Calculated properties

According to r²SCAN, Ir9Zn5GaSi3 (No. 156) has a magnetic moment of 0.00 μB per atom.